DFT results

[HSE06] interstitial O near the interface of SiO2 on Si3N4, 3.0 Å into the amorphous SiO2 from interface 1, bonded to 2 Si at charge 0, bonded to 2 Si at charge -2 (remark: one site in one model; a metastable level; the defect moves or rebonds away from this site; its depth differs with its charge; this method missed its lab check): transition level above valence band of amorphous Si3N4 (0/-1) = 1.70 eV, transition level below conduction band of amorphous Si3N4 (0/-1) = 2.74 eV, transition level above valence band of amorphous SiO2 (0/-1) = 4.09 eV, transition level below conduction band of amorphous SiO2 (0/-1) = 3.38 eV